First-principles data

Task: estimate the DFT-r2SCAN result for CaLaPd₆ (P6̄m2, No. 187).
Answer: reflectance (450 nm) 44 %, reflectance (550 nm) 47 %, reflectance (633 nm) 46 % and reflectance (650 nm) 46 %

Q: What does DFT-r2SCAN give for YIn₂Ga (P4/mmm, No. 123)?
A: The shear modulus is 30.7 GPa, the Young's modulus is 79.6 GPa, the Poisson ratio is 0.29, the density is 7.06 g/cm³, the hydrostatic bulk modulus is 64.2 GPa and the universal anisotropy index is 0.06.

Q: What does DFT-r2SCAN give for Sc₆BiAs₂Te₃ (C2/m, No. 12)?
A: The nearest neighbours (Sc–As) is 2.67 Å, the nearest neighbours (Sc–Bi) is 2.90 Å and the nearest neighbours (Sc–Te) is 2.90 Å.

Q: What does r²SCAN+rVV10 give for BaIn6Bi2 (P4/mmm)?
A: The resistivity times mean free path along worst axis is 18.7 ×10⁻¹⁶ Ω m².

Q: What does r²SCAN+U+rVV10 give for FeSn2(BO3)2 (C2/m)?
A: The mean field temperature is 16 K and the Curie Weiss temperature is -20 K.

Q: What does DFT-r2SCAN give for V₆Rh₅Pd (Pm, No. 6)?
A: The electrons per atom (filled shells, V 3d) is 3.8, the band centre from the Fermi level (filled shells, V 3d) is -2.13 eV, the electrons per atom (filled shells, Rh 4d) is 8.2, the band centre from the Fermi level (filled shells, Rh 4d) is -3.39 eV, the electrons per atom (filled shells, Pd 4d) is 9.1 and the band centre from the Fermi level (filled shells, Pd 4d) is -4.15 eV.

Task: estimate the DFT-r2SCAN result for YRh2 (Fd-3m).
Answer: plasma frequency 3.66 eV, rms Fermi velocity 4.43 ×10⁵ m/s and resistivity times mean free path 16.6 ×10⁻¹⁶ Ω m²

Q: What does r²SCAN+U give for Ba₂LuCrO₆ (Fm3̄m, No. 225)?
A: The field gradient Vzz (O) is 3.72 ×10²¹ V/m², the field gradient's asymmetry (O) is 0.64, the quadrupole coupling size (O) is 2.30 MHz and the highest NQR line (O) is 0.647 MHz.

Q: What does DFT-r2SCAN give for Ta₁₃Mo₃ (Amm2, No. 38)?
A: The interband ε2 (0.5 eV) is 72, the interband ε2 (0.75 eV) is 33, the interband ε2 (1 eV) is 15, the interband ε2 (1.25 eV) is 12, the interband ε2 (1.5 eV) is 12 and the interband ε2 (2 eV) is 15.

Q: What does r²SCAN+rVV10 give for Au₄Bi₃Sb (Pm3̄m, No. 221)?
A: The plasma frequency is 9.07 eV, the rms Fermi velocity is 12.9 ×10⁵ m/s and the resistivity times mean free path is 8.04 ×10⁻¹⁶ Ω m².

Task: estimate the DFT-r2SCAN result for Y₂IrSn₄ (Amm2, No. 38).
Answer: mean Bader charge (Y) 1.64 e, mean Bader charge (Ir) -1.63 e and mean Bader charge (Sn) -0.41 e

Task: estimate the DFT-r2SCAN result for Pt₈CuGa₂ (C2/m, No. 12).
Answer: mean interband ε2 from 800 to 2500 nm 58

Task: estimate the r²SCAN+rVV10 result for Au2RuBr6 (C2/c).
Answer: energy of formation -0.20 eV/atom

Task: estimate the r²SCAN+rVV10 result for C12H32Au2Cl8N2O6 (P-1).
Answer: electrons per atom (filled shells, N 2p) 3.6, band centre from the valence band top (filled shells, N 2p) -7.04 eV, electrons per atom (filled shells, H 1s) 0.6, band centre from the valence band top (filled shells, H 1s) -5.21 eV, electrons per atom (filled shells, Au 5d) 9.0 and band centre from the valence band top (filled shells, Au 5d) -4.01 eV

Q: What does r²SCAN+rVV10 give for Ca3Ag4Bi4 (Immm)?
A: The permittivity at 633 nm (ε1) is 12 and the permittivity at 633 nm (ε2) is 18.

Task: estimate the r²SCAN+rVV10 result for C₂₄H₃₀N₈O₆S₂ (P1̄, No. 2).
Answer: electron mass (at 5° from a) 6.0 m_e and electron mass (at 3° from b) 26 m_e

Q: What does r²SCAN+rVV10 give for LaC (C2/m)?
A: The permittivity at 633 nm (ε1) is -3.3 and the permittivity at 633 nm (ε2) is 7.8.

Q: What does DFT-r2SCAN give for Ti₂RuPdSb₂ (I4̄2d, No. 122)?
A: The electrons per atom (filled shells, Ti 3d) is 2.8, the band centre from the valence band top (filled shells, Ti 3d) is -1.60 eV, the electrons per atom (filled shells, Ru 4d) is 7.6, the band centre from the valence band top (filled shells, Ru 4d) is -2.25 eV, the electrons per atom (filled shells, Pd 4d) is 9.2 and the band centre from the valence band top (filled shells, Pd 4d) is -4.13 eV.

Q: What does DFT-r2SCAN give for CaCuZnGa₂ (I4̄m2, No. 119)?
A: The shear modulus is 28.1 GPa, the Young's modulus is 74.7 GPa, the Poisson ratio is 0.33, the density is 5.64 g/cm³, the hydrostatic bulk modulus is 71.7 GPa and the universal anisotropy index is 0.40.

Task: estimate the r²SCAN+U result for magnesium cobaltite (Fd3̄m, No. 227).
Answer: distance to the next valence band 0.00 eV

Q: What does DFT-r2SCAN give for La₂Au (Cmc2₁, No. 36)?
A: The plasma frequency is 2.69 eV, the rms Fermi velocity is 3.11 ×10⁵ m/s, the resistivity times mean free path is 22.1 ×10⁻¹⁶ Ω m², the lowest plasma frequency is 2.22 eV, the highest plasma frequency is 3.34 eV and the resistivity times mean free path along best axis is 15.0 ×10⁻¹⁶ Ω m².

Q: What does DFT-r2SCAN give for Sc₃Mg₂In (P4/mmm, No. 123)?
A: The net moment is 0.00 μB/atom.

Q: What does DFT-r2SCAN give for SrPdCuSb2 (P4/nmm)?
A: The unscreened plasma energy of free electrons is 4.10 eV, the least unscreened plasma energy over polarisations is 3.43 eV, the lowest plasmon is 13.30 eV, the plasmonic quality −ε1/ε2 at 633 nm is 0.69, the sunlight absorbed by an opaque piece is 40 % and the daylight through a 10 nm film is 56 %.

Q: What does DFT-r2SCAN give for RbAcPd₆O₈ (Pm3̄, No. 200)?
A: The wavelength (dip in reflectance) is 610 nm and the reflectance (dip in reflectance) is 31 %.